Computed values

## Cs8Te3 [Pm-3m]
r2SCAN meta-GGA results
formation energy: -1.0 eV per atom

## tetragonal Ga1 Ge1 Mn6 [I-4m2]
r2SCAN meta-GGA results
net magnetic moment: 0.0 μB per atom

## trigonal I2 Mn1 Ni2 [P-3m1]
HSE06 hybrid DFT results
calculated band gap: 1.4 eV

## orthorhombic iron(III) oxyhydroxide [P212121]
r²SCAN+U results
net magnetic moment: 0.0 μB per atom